First-principles data

We ran r2SCAN+rVV10 on monoclinic cesium cerium uranium sulfide (Cs₃Ce₂US₆) (space group #12) and found that its sizes of spin moments (with spin-orbit coupling, Ce) is 1.03 μB, its sizes of spin moments (with spin-orbit coupling, U) is 2.40 μB and its net spin moment (with spin-orbit coupling) is 4.86 μB per formula unit.

We ran r2SCAN+rVV10 on rhombohedral chromium tin selenide (CrSnSe₃) (space group #148) and found that its field gradient Vzz (Cr) is -0.53 ×10²¹ V/m², its field gradient's asymmetry (Cr) is 0.00, its quadrupole coupling size (Cr) is 1.92 MHz, its highest NQR line (Cr) is 0.961 MHz, its field gradient Vzz (Sn) is -10.4 ×10²¹ V/m² and its field gradient's asymmetry (Sn) is 0.00.

We ran HSE06 hybrid DFT on CmTeCl (space group P4/nmm) and found that its calculated least direct gap is 0.78 eV.

We ran r2SCAN+U on Cs2UI4Br2 (space group P-1) and found that its formation energy is -1.61 eV/atom.